MgO (Fm-3m), Ti on Mg's site next to a vacancy of Mg, charge +1, spin 1/2, about Cs symmetry, nucleus: Mg with 6 O at 2.01 to 2.23 Å, 2.23 Å from the atom with the most spin by DD-PBE0 on HSE06 geometries (remark: HSE06, which gave the structure, may spread the hole too far; the isotropic part lacks core polarization) -> ²⁵Mg Fermi contact term a<sub>iso</sub> 5.12 MHz, anisotropic ²⁵Mg hyperfine coupling constant b (A∥ = a + 2b) -0.92 MHz
SiH<sub>3</sub>SiH<sub>2</sub>SiH<sub>2</sub>* on Si-terminated C54-TiSi<sub>2</sub>(111) with 1.7 preadsorbed C<sub>6</sub>H<sub>6</sub>* per nm², surface cell area 1.82 nm² by r²SCAN+rVV10//rev-vdW-DF2 (remark: the same calculation in rev-vdW-DF2 missed its lab check on clean surfaces; an adsorbed state may be short-lived; the clean surface's cell may differ in width) -> change in adsorbate binding energy from the clean surface (positive = weakened, negative = strengthened) -0.14 eV
corundum (Al<sub>2</sub>O<sub>3</sub>), Zr<sub>Al</sub>-C<sub>Al</sub>, charge +1, spin 1/2, about C3 symmetry, nucleus: Zr with 6 O at 2.00 to 2.10 Å, part of the defect, 3.07 Å from the atom with the most spin by DFT-HSE06 (remark: this charge is never the stable one) -> e²qQ/h (⁹¹Zr) -24.3 MHz, EFG asymmetry parameter η 0.00, N↑ − N↓ in the atom's Voronoi cell 0.007 electrons, d-projected spin magnetization within the atom's PAW sphere 0.002 electrons
decomposition of surface-bound CH<sub>3</sub>CNH to surface-bound CH<sub>2</sub>CNH and hydrogen adatom on Pt(111) by r²SCAN+rVV10//rev-vdW-DF2 (remark: the same calculation in rev-vdW-DF2 missed its lab check) -> activation energy from the adsorbed reactant 1.32 eV